Compound, Case, Theory, Remark, ΔE_tot w.r.t. AbA BcB stacking [meV per unit cell], Interlayer gap Δz between the interfacial atomic planes [Å]
a bilayer of H-MoSTe (S-Mo-Te from the bottom) on MoSe2 in AbA AbA stacking, "sites lettered from the bottom, anions in capitals, strained to a common lattice", optB86b-vdW, not checked against measurements; sensitive to the choice of valence shells, 85.57, 3.682